DFT results

| Crystal | Case | Method | Remark | Result |
|---|---|---|---|---|
| low-density amorphous InGaZnO4 (5.24 g/cm³) | Zn atom (bonded to 4 O; 3.94 Å from the defect) at an O vacancy (charge +2; the missing O was bonded to 2 Ga and 2 Zn; nearest metals Zn at 1.8 Å, Zn at 2.5 Å, Ga at 2.5 Å, Ga at 2.6 Å and Zn at 3.5 Å) | HSE06 on r2SCAN geometries | such values missed their lab check; a learned potential made the glass; includes a lasting rearrangement of the glass; the sign means little, as η is near 1 | ⁶⁷Zn quadrupolar coupling constant C_Q 20.1 MHz |
| Ni(PF3)4 adsorbate on the (101) surface of α-cristobalite SiO2 with a single silanol coverage of 4.9 per nm² | non-dissociative adsorption, θ = 0.61 nm⁻² | r2SCAN+rVV10 | this method missed its lab check | adsorption energy (negative if bound) -0.76 eV |